Formula & Symmetry & Case & Method & Remark & Result \\
\hline
cubic GaP & No. 216 & Zn dopant on the Ga sublattice at the P-core Lomer dislocation (pure edge), Burgers vector 1/2⟨110⟩, line along ⟨110⟩, glide plane (001), core structure: 5/7 ring, one defect per 15.4 Å of line & r2SCAN meta-GGA & the crystal between the cell's cores is strongly sheared & d_min(Zn–X) in bulk, X = any neighboring atom, charge state -1 2.35 Å; Löwdin charge of Zn in the bulk, charge state -1 1.29 e \\
AlP & F-43m & Zn on Al's site at the P core of the 30° Shockley partial, Burgers vector 1/6⟨112⟩, line along ⟨110⟩, glide plane (111), core structure: glide set, with its core atoms paired along the line, one defect per 15.5 Å of line & r2SCAN meta-GGA & - & d_NN(Zn) at the dislocation core, q = -1 2.38 Å; Loewdin partial charge of the zinc atom at the dislocation core, for overall defect charge -1 1.27 e; distance of the lowest-energy site from the dislocation core centre, charge state -1 1.8 Å; Voronoi excess volume, before segregation, of its most favourable core site at charge -1 8.7 % \\
an extra Zn atom in amorphous ZrSiO4 & - & charge +1, mean over cells' lowest sites & r2SCAN meta-GGA & this method missed its lab check; a learned potential made the glass; charge or spin leaves the guest in some cells & first-neighbour distance of the Zn atom 1.98 Å \\
cubic Nb & No. 229 & Zn solute substituting for Nb at the screw dislocation with Burgers vector 1/2⟨111⟩, Burgers vector 1/2⟨111⟩, line along ⟨111⟩, one defect per 8.5 Å of line & DFT (PBEsol) & - & shortest bond length of Zn at the dislocation core 2.72 Å; Löwdin Q(Zn), core site 1.06 e; distance of the lowest-energy site from the dislocation core centre 3.2 Å; ΔV/V (Voronoi) of its most favorable site in the clean core 0.8 % \\